Simulation summary

## rhombohedral La2BaP (space group R-3m, rhombohedral)
r²SCAN+rVV10 results
J_s: 0.073 T
spin polarization P at the Fermi energy: -1 %